Calculated properties

## HfH3I + H2 → HfH4 + HI (gas-phase protonolysis)
PW6B95-D3(BJ)//ωB97X-D3(BJ) results
remark: the same calculation in ωB97M-V missed its lab check on transition metals' reaction enthalpies
enthalpy of reaction at 298 K: 194.6 kJ/mol

## gas-phase ligand exchange between YCl3 and SiH(CH3)3 to form YHCl2 and SiCl(CH3)3
PBE0-D3(BJ)//ωB97X-D3(BJ) results
remark: not checked against measurements
enthalpy of reaction at 298 K: 117.3 kJ/mol

## gas-phase oxidative addition of GeH4 to RhCl(CO)2 to form RhH(GeH3)Cl(CO)2
ωB97M-V//ωB97X-D3(BJ) results
remark: this method missed its lab check on transition metals' reaction enthalpies
enthalpy of reaction at 298 K: -79.9 kJ/mol
ΔG of reaction at 100 °C and 1 bar: -26.2 kJ/mol
ΔG of reaction at 200 °C and 1 bar: -11.2 kJ/mol
ΔG of reaction at 300 °C and 1 bar: 3.7 kJ/mol
ΔG of reaction at 400 °C and 1 bar: 18.5 kJ/mol

## Sb(N(CH3)2)2(SiH3) + HN(CH3)2 product channel of the gas-phase Sb(N(CH3)2)3 + SiH4 reaction
PBE0-D3(BJ)//ωB97X-D3(BJ) results
remark: not checked against measurements
enthalpy of reaction at 298 K: -7.7 kJ/mol

## gas-phase reaction Ru(cymene)(chd) + CH3 → Ru(cyclo[C(CH(CH2)(CH3))CHCHC(CH3)CHCH])(chd) + CH4, chd: 1,3-cyclohexadiene, cymene: p-cymene
ωB97M-V//ωB97X-D3(BJ) results
remark: this method missed its lab check on transition metals' reaction enthalpies
enthalpy of reaction at 298 K: -15.4 kJ/mol
ΔG of reaction at 100 °C and 1 bar: -15.5 kJ/mol
ΔG of reaction at 200 °C and 1 bar: -15.5 kJ/mol
ΔG of reaction at 300 °C and 1 bar: -15.4 kJ/mol
ΔG of reaction at 400 °C and 1 bar: -15.4 kJ/mol

## the gas-phase abstraction Ru(PhEt)(chd) + F → Ru(cyclo[C(CHCH3)CHCHCHCHCH])(chd) + HF, PhEt: ethylbenzene, chd: 1,3-cyclohexadiene
PW6B95-D3(BJ)//ωB97X-D3(BJ) results
remark: the same calculation in ωB97M-V missed its lab check on transition metals' reaction enthalpies
enthalpy of reaction at 298 K: -193.7 kJ/mol

## the gas-phase protolysis SiF4 + (CH3)3CNH2 → SiF3NHC(CH3)3 + HF
CCSD(T)//ωB97X-D3(BJ) results
enthalpy of reaction at 298 K: 65.7 kJ/mol

## gas-phase ligand exchange between WOF4 and TiCl4 to form WOClF3 and TiCl3F
r2SCAN-D4//ωB97X-D3(BJ) results
remark: not checked against measurements
enthalpy of reaction at 298 K: 1.1 kJ/mol

## Ti(NH2)F3 + NH3 → Ti(NH2)2F2 + HF (gas-phase protonolysis)
PBE0-D3(BJ)//ωB97X-D3(BJ) results
remark: the same calculation in ωB97M-V missed its lab check on transition metals' reaction enthalpies
enthalpy of reaction at 298 K: 96.2 kJ/mol

## gas-phase ligand exchange between MoO(CH3)3Cl and Al(CH3)3 to form MoO(CH3)4 and Al(CH3)2Cl
PW6B95-D3(BJ)//ωB97X-D3(BJ) results
remark: not checked against measurements
enthalpy of reaction at 298 K: 5.3 kJ/mol

## gas-phase addition reaction of MoO2Cl2 with GeH4 giving Mo(GeH3O)(OH)Cl2
ωB97M-V//ωB97X-D3(BJ) results
remark: not checked against measurements
enthalpy of reaction at 298 K: -40.3 kJ/mol
ΔG of reaction at 100 °C and 1 bar: 1.2 kJ/mol
ΔG of reaction at 200 °C and 1 bar: 13.2 kJ/mol
ΔG of reaction at 300 °C and 1 bar: 24.9 kJ/mol
ΔG of reaction at 400 °C and 1 bar: 36.6 kJ/mol

## gas-phase ligand exchange between PtF6 and BCl3 to form PtClF5 and BCl2F
PBE0-D3(BJ)//ωB97X-D3(BJ) results
remark: not checked against measurements; strong spin-orbit coupling is left out
enthalpy of reaction at 298 K: -137.6 kJ/mol

## gas-phase oxidative addition Rh(MeCp) + PH3 → RhH(MeCp)(PH2)
r2SCAN-D4//ωB97X-D3(BJ) results
remark: the same calculation in ωB97M-V missed its lab check on transition metals' reaction enthalpies
enthalpy of reaction at 298 K: -238.7 kJ/mol

## the gas-phase abstraction Ru(cod)(CO)3 + NH2 → Ru(cyclo[CH2CH2CHCHCH2CHCHCH])(CO)3 + NH3, cod: 1,5-cyclooctadiene
ωB97M-V//ωB97X-D3(BJ) results
remark: this method missed its lab check on transition metals' reaction enthalpies
enthalpy of reaction at 298 K: -94.3 kJ/mol
ΔG of reaction at 100 °C and 1 bar: -96.8 kJ/mol
ΔG of reaction at 200 °C and 1 bar: -97.4 kJ/mol
ΔG of reaction at 300 °C and 1 bar: -98.0 kJ/mol
ΔG of reaction at 400 °C and 1 bar: -98.6 kJ/mol

## silylation channel of the gas-phase HfCl4 + Si2Cl6 reaction leading to Hf(SiCl3)Cl3 + SiCl4
r2SCAN-D4//ωB97X-D3(BJ) results
remark: not checked against measurements; an atom bridges the metal and another atom in the product
enthalpy of reaction at 298 K: 107.5 kJ/mol

## gas-phase oxidative addition of SiH2Cl2 to NiCl2 to form NiH(SiHCl2)Cl2
PW6B95-D3(BJ)//ωB97X-D3(BJ) results
remark: the same calculation in ωB97M-V missed its lab check on transition metals' reaction enthalpies; spin-contaminated; a species has a lower, rearranged form; a species is a high-lying singlet, not what would really form
enthalpy of reaction at 298 K: 163.0 kJ/mol